Calculated properties

At the BEEF-vdW on rev-vdW-DF2 geometries level, an ordered monolayer of the amine C6H7N (R-NH2 → RNH2*, R = phenyl) on bare rutile TiO2(110) (remark: not checked against measurements; sensitive to the slab's thickness; a small difference, which magnifies errors) shows an incremental reaction energy per added molecule (2.61 → 3.49 nm⁻², negative if exothermic) of -0.5 eV.